amorphous SiO2 surface with OH at an areal density of 4.1 nm⁻², N atom (in a molecule with no bond to the surface; bonded to 3 C; accepting an H bond from O) of intact adsorbed NEt3, 0.69 nm⁻² coverage
functional: HSE06 ΔSCF on r2SCAN+rVV10 geometries
remark: not checked against measurements; one small patch, and a learned potential made the glass; the surface is metastable, as it has a lower form; at best metastable, as a reacted form is lower
core-level N 1s binding-energy shift (relative to N bonded to 3 C in gaseous NEt3): 0.66 eV